Formula	Case	Theory	Remark	Result
bare Cu(111) substrate	ordered monolayer of the alkyne C12H5F17 (R-C≡CH → RCC* + ½ H2, R = 1H,1H,2H,2H-perfluorodecyl), 2.6 molecules/nm², 1 per cell	r2SCAN+rVV10 on rev-vdW-DF2 geometries	not checked against measurements	per-molecule reaction energy ΔE_r (from the uncoated surface and gaseous reactant, ΔE_r < 0 favorable) -1.65 eV; bare-substrate work function 4.97 eV
clean α-Al₂O₃(0001) surface	ordered monolayer of the thiol C11H24S (R-SH → RS* + H*, R = undecyl, H* on a surface anion), 5.11 molecules/nm², 1 per cell	BEEF-vdW on rev-vdW-DF2 geometries	not checked against measurements	per-molecule reaction energy ΔE_r (from the uncoated surface and gaseous reactant, ΔE_r < 0 favorable) -1.85 eV
bare monoclinic HfO₂(-111) substrate	ordered monolayer of the amine C8H19N (R-NH2 → RNH2*, R = octyl), 2.29 molecules/nm², 1 per cell	optB88-vdW on rev-vdW-DF2 geometries	not checked against measurements	per-molecule reaction energy ΔE_r (from the uncoated surface and gaseous reactant, ΔE_r < 0 favorable) -2.30 eV